Computed values

| Compound | Case | Functional | Result |
|---|---|---|---|
| gaseous MnI3 | name: manganese triiodide | ωB97M-V//ωB97X-D3(BJ) | I 5p weight in the excess-electron MO of the relaxed anion 86 %; Mn 3d weight in the excess-electron MO of the relaxed anion 13 %; RMS orbital radius of the additional electron in the relaxed negative ion 2.8 Å |
| gaseous SnMeI3 | name: triiodo(methyl)tin | ωB97M-V//ωB97X-D3(BJ) | I 5p weight in the excess-electron MO of the relaxed anion 51 %; Sn 5s weight in the excess-electron MO of the relaxed anion 27 %; Sn 5p weight in the excess-electron MO of the relaxed anion 14 %; RMS orbital radius of the additional electron in the relaxed negative ion 2.8 Å |
| gaseous IF3 | name: iodine trifluoride | ωB97M-V//ωB97X-D3(BJ) | I 5p weight in the excess-electron MO of the relaxed anion 61 %; F 2p weight in the excess-electron MO of the relaxed anion 35 %; RMS orbital radius of the additional electron in the relaxed negative ion 1.7 Å |
| gaseous GeI3 | name: triiodogermyl radical | ωB97M-V//ωB97X-D3(BJ) | I 5p weight in the excess-electron MO of the relaxed anion 60 %; Ge 4p weight in the excess-electron MO of the relaxed anion 20 %; Ge 4s weight in the excess-electron MO of the relaxed anion 19 %; RMS orbital radius of the additional electron in the relaxed negative ion 2.5 Å |